Simulation summary

Compound  Space group  Theory  r²SCAN+U emission energy Eem of Mn²⁺ [eV]
lithium magnesium germanate (Li2MgGeO4)  Pnma  r2SCAN+U, scaled to measurement  2.46
Cd2SbO6P  Cmc21  r2SCAN+U, scaled to measurement  1.97